hydroxylated monoclinic ZrO2(-111), with 4.5 bridging OH per nm², surface Zr atom (bonded to 6 O, and to C of the adsorbate; 1.6 Å below the adsorbate-free surface's top heavy atom) beside intact adsorbed CO, coverage 0.75 per nm² by PBEsol ΔSCF on r2SCAN+rVV10 geometries (remark: its lab check passed, but had no case like this; its calibration, in a metal, may not carry over; less sure for a transition metal in a compound) -> EB(Zr 3d5/2) (adsorbate-free surface E_vac = 0, calibrated to one experimental line) 185.58 eV